DFT results

r2SCAN+U predicts that Ag$_6$CoF$_{12}$ (P$\bar{1}$, #2) has a Bader volume averaged over Ag sites of 17.4 Å³, a Bader volume averaged over Co sites of 7.3 Å³ and a Bader volume averaged over F sites of 13.3 Å³. r2SCAN gives Sr$_3$ZnAl$_4$ (Pmmn, #59) a Bader volume averaged over Sr sites of 22.7 Å³, a Bader volume averaged over Zn sites of 28.0 Å³ and a Bader volume averaged over Al sites of 32.1 Å³. r2SCAN+rVV10 predicts that C$_4$H$_2$N$_3$S$_2$ (P$\bar{1}$, #2) has a Bader volume averaged over C sites of 8.5 Å³, a Bader volume averaged over H sites of 5.9 Å³, a Bader volume averaged over N sites of 15.0 Å³ and a Bader volume averaged over S sites of 20.2 Å³. r2SCAN predicts that NbVAl (Imma, #74) has a Bader volume averaged over Nb sites of 18.0 Å³, a Bader volume averaged over V sites of 14.6 Å³ and a Bader volume averaged over Al sites of 14.4 Å³. r2SCAN gives Zr$_3$N$_4$ (R$\bar{3}$m, #166) a Bader volume averaged over Zr sites of 10.9 Å³ and a Bader volume averaged over N sites of 13.4 Å³. r2SCAN predicts that YPt4CuAl2 (R-3m) has a Bader volume averaged over Y sites of 14.9 Å³, a Bader volume averaged over Pt sites of 24.1 Å³, a Bader volume averaged over Cu sites of 9.6 Å³ and a Bader volume averaged over Al sites of 5.7 Å³. r2SCAN gives Cu$_6$GaSi (P$\bar{6}$m2, #187) a Bader volume averaged over Cu sites of 11.5 Å³, a Bader volume averaged over Ga sites of 12.5 Å³ and a Bader volume averaged over Si sites of 13.7 Å³. r2SCAN+rVV10 gives Ba$_2$Pd$_4$PtBi$_3$ (P$\bar{4}$m2, #115) a Bader volume averaged over Ba sites of 26.1 Å³, a Bader volume averaged over Pd sites of 22.1 Å³, a Bader volume averaged over Pt sites of 25.0 Å³ and a Bader volume averaged over Bi sites of 26.7 Å³. r2SCAN predicts that Ti$_5$Co (Cmcm, #63) has a Bader volume averaged over Ti sites of 14.7 Å³ and a Bader volume averaged over Co sites of 21.9 Å³. r2SCAN gives FeGaAl (Pmmm, #47) a Bader volume averaged over Fe sites of 18.1 Å³, a Bader volume averaged over Ga sites of 17.3 Å³ and a Bader volume averaged over Al sites of 10.9 Å³. r2SCAN gives LaHf$_2$Zn$_9$ (R$\bar{3}$m, #166) a Bader volume averaged over La sites of 21.7 Å³, a Bader volume averaged over Hf sites of 17.2 Å³ and a Bader volume averaged over Zn sites of 16.2 Å³. r2SCAN gives CaZnOSe (Pnma, #62) a Bader volume averaged over Ca sites of 13.3 Å³, a Bader volume averaged over Zn sites of 12.7 Å³, a Bader volume averaged over O sites of 15.9 Å³ and a Bader volume averaged over Se sites of 34.1 Å³. r2SCAN+rVV10 gives SrIn$_2$Cl$_4$ (C2/m, #12) a Bader volume averaged over Sr sites of 18.6 Å³, a Bader volume averaged over In sites of 29.8 Å³ and a Bader volume averaged over Cl sites of 34.3 Å³. r2SCAN gives La$_3$Zn$_4$Si$_4$ (Immm, #71) a Bader volume averaged over La sites of 22.7 Å³, a Bader volume averaged over Zn sites of 17.1 Å³ and a Bader volume averaged over Si sites of 22.3 Å³. r2SCAN+rVV10 gives C$_{11}$H$_{11}$N$_3$S$_2$ (P$\bar{1}$, #2) a Bader volume averaged over C sites of 10.1 Å³, a Bader volume averaged over H sites of 5.9 Å³, a Bader volume averaged over N sites of 13.7 Å³ and a Bader volume averaged over S sites of 28.0 Å³. r2SCAN predicts that PdPt$_8$Al$_2$ (C2/m, #12) has a Bader volume averaged over Pd sites of 14.3 Å³, a Bader volume averaged over Pt sites of 17.6 Å³ and a Bader volume averaged over Al sites of 4.6 Å³. r2SCAN predicts that Cu2PdSiS4 (I-42m) has a Bader volume averaged over Cu sites of 13.1 Å³, a Bader volume averaged over Pd sites of 19.5 Å³, a Bader volume averaged over Si sites of 5.9 Å³ and a Bader volume averaged over S sites of 23.0 Å³. r2SCAN gives BiIn$_2$RuO$_8$ (Cmmm, #65) a Bader volume averaged over Bi sites of 13.7 Å³, a Bader volume averaged over In sites of 11.5 Å³, a Bader volume averaged over Ru sites of 10.0 Å³ and a Bader volume averaged over O sites of 13.1 Å³. r2SCAN+U gives MgTi$_2$O$_4$ (Imma, #74) a Bader volume averaged over Mg sites of 4.5 Å³, a Bader volume averaged over Ti sites of 8.9 Å³ and a Bader volume averaged over O sites of 13.8 Å³. r2SCAN gives AcVO$_4$ (I4$_1$/amd, #141) a Bader volume averaged over Ac sites of 21.2 Å³, a Bader volume averaged over V sites of 7.6 Å³ and a Bader volume averaged over O sites of 17.3 Å³. r2SCAN gives Y$_3$Co$_4$Ge$_4$ (Immm, #71) a Bader volume averaged over Y sites of 15.1 Å³, a Bader volume averaged over Co sites of 16.0 Å³ and a Bader volume averaged over Ge sites of 20.0 Å³. r2SCAN+U+rVV10 gives K$_2$WCl$_6$ (C2/m, #12) a Bader volume averaged over K sites of 21.4 Å³, a Bader volume averaged over W sites of 12.8 Å³ and a Bader volume averaged over Cl sites of 29.9 Å³. r2SCAN predicts that CaAu4Ge2 (C2/m) has a Bader volume averaged over Ca sites of 13.8 Å³, a Bader volume averaged over Au sites of 24.0 Å³ and a Bader volume averaged over Ge sites of 17.2 Å³. r2SCAN gives K$_3$BN$_2$ (R$\bar{3}$c, #167) a Bader volume averaged over K sites of 20.5 Å³, a Bader volume averaged over B sites of 3.8 Å³ and a Bader volume averaged over N sites of 24.7 Å³.